Calculated properties

r²SCAN predicts that AcIrH4 (space group C2/c, monoclinic) has a first-order pressure coefficient of the electronic gap of 14.3 meV/GPa, a calculated V(dE_g/dV) of -1.04 eV, a calculated derivative of the smallest direct gap with respect to ln V of -0.90 eV and a B of 72.5 GPa.

r²SCAN+U gives Na6Fe2(CO3)4(SO4) (space group Fddd, orthorhombic) a first-order pressure coefficient of the electronic gap of -13.0 meV/GPa, a calculated V(dE_g/dV) of 0.81 eV, a calculated derivative of the smallest direct gap with respect to ln V of 0.81 eV, a log-log slope of magnetic moment versus volume of 0.01 and a B of 62.1 GPa.